Task: estimate the GGA-PBEsol result for Si substituting for Ru at the Σ3 (111)[1-10] symmetric tilt grain boundary in CsCl-type RuAl (1.62 solute atoms per nm²) (remark: not checked against measurements).
Answer: lowest segregation energy relative to the same kind of site in bulk RuAl (negative if bound) -1.41 eV